According to DFT (r2SCAN), the (0001) facet of ThZr2W3Re3 [P-3m1] (different surface termination) has a surface energy γ of 2.03 J/m2.

At the hybrid DFT (HSE06) level, NaYNH [P4/mmm] shows a net spin moment of 0.00 μB per atom.